DFT results

## formation of [Mo(H3SiO4)(H2O)5]²⁺ from [Mo(H2O)6]³⁺ and H3SiO4⁻ in aqueous solution with release of H2O, ligand, in any protonation state: silicate
r²SCAN-D4/SMD//B3LYP-D4 with 12 explicit outer waters results
remark: the same calculation in ωB97M-V/SMD missed its lab check; the method's mean absolute error on like measurements is 2.9 log units
log10 of the binding constant at 25 °C: 4.7